C_O point defect close to the interface of amorphous HfO2 on amorphous In3GaZn2O8 (0.5 Å into the a-In3GaZn2O8 from interface 1) was studied in TASK (remark: one site in one model; a metastable level in HSE06; the glass itself may hold the carrier; includes a wider rearrangement of the stack; the same calculation in HSE06 missed its lab check), where its (+4/+3) charge transition level above the a-In3GaZn2O8 VBM equals 1.91 eV, its (+3/+2) charge transition level above the a-In3GaZn2O8 VBM equals 0.82 eV, its (+1/0) charge transition level above the a-In3GaZn2O8 VBM equals 1.87 eV and its (0/-1) charge transition level above the a-In3GaZn2O8 VBM equals 1.67 eV. Zn on Al's site near the interface of amorphous Al2O3 on amorphous In3GaZn2O8 (0.3 Å into the amorphous Al2O3 from interface 1, at a site bonded to 4 O) was studied in HISS (remark: one site in one model; the same calculation in HSE06 missed its lab check), where its (0/-1) charge transition level above the a-In3GaZn2O8 VBM equals 1.44 eV.